Calculations on a freestanding sheet of MoReSe₄ with DFT (PBE) yield a D(E) averaged from about 0.2 eV below to about 0.2 eV above E_F of 0.475 states/eV per atom.
With DFT (PBEsol), we obtain for FeCoB2 in Pmn21 (+0.75% biaxial strain in the (010) plane) a cell parameter a of 3.008 Å, a cell parameter along the b axis of 5.168 Å, a lattice parameter c of 3.953 Å, a ρ_calc of 7.372 g/cc, an average nearest-neighbour interatomic distance of 1.958 Å and a smallest first-neighbour distance of cobalt of 2.079 Å.